Task: estimate the r2SCAN, against HSE06's band edges result for Ca substituting for La (Ca_{La}) in La2MgO4 (space group Cmce, no. 64).
Answer: distance of the deepest charge transition level from the closer band edge 0.88 eV, acceptor ionisation energy (E_A − E_V) 0.88 eV, classical capture barrier 1.19 eV and acceptor-related emission peak energy 2.49 eV

Q: What does r2SCAN+rVV10, against HSE06's band edges give for Pd substituting for Ag (Pd_{Ag}) in AgCdBeAlS4 (space group Pc, no. 7)?
A: The distance of the deepest charge transition level from the closer band edge is 1.41 eV, the donor level below the CBM is 2.50 eV, the acceptor ionisation energy (E_A − E_V) is 1.96 eV, the classical capture barrier is 1.63 eV and the acceptor-related emission peak energy is 1.58 eV.

Task: estimate the r2SCAN+rVV10, against HSE06's band edges result for In substituting for Sn (In_{Sn}) in Sc2Sn3Br12 (space group R3c, no. 161).
Answer: distance of the deepest charge transition level from the closer band edge 1.52 eV, donor level below the CBM 2.04 eV and acceptor ionisation energy (E_A − E_V) 1.52 eV

Q: What does r2SCAN+rVV10, against HSE06's band edges give for H in an interstitial position (H_{i}) in ordered Sb2Se1.5S1.5 (space group P21/m, no. 11)?
A: The distance of the deepest charge transition level from the closer band edge is 0.43 eV, the donor level below the CBM is 0.43 eV, the acceptor ionisation energy (E_A − E_V) is 1.10 eV and the formation energy of interstitial H⁺ with the Fermi level at the valence band maximum is 0.02 eV.

Task: estimate the r2SCAN+rVV10, against HSE06's band edges result for Li on Be's site in BePtBr6 (space group Cm) (remark: relaxed again to a b axis 9% shorter than its try's).
Answer: distance of the deepest charge transition level from the closer band edge 0.51 eV, donor level below the CBM 1.09 eV and acceptor ionisation energy (E_A − E_V) 0.77 eV

Task: estimate the r2SCAN, against HSE06's band edges result for N substituting for O (N_{O}) in KMg3Pd(AsO4)3 (space group C2/c, no. 15).
Answer: distance of the deepest charge transition level from the closer band edge 1.11 eV, acceptor ionisation energy (E_A − E_V) 1.11 eV and classical capture barrier 0.44 eV

Task: estimate the r2SCAN+rVV10, against HSE06's band edges result for H in an interstitial position (H_{i}) in ordered Hg0.125Cd0.875Te (space group F-43m, no. 216).
Answer: distance of the deepest charge transition level from the closer band edge 0.19 eV, donor level below the CBM 0.19 eV, acceptor ionisation energy (E_A − E_V) 1.09 eV and formation energy of interstitial H⁺ with the Fermi level at the valence band maximum 1.07 eV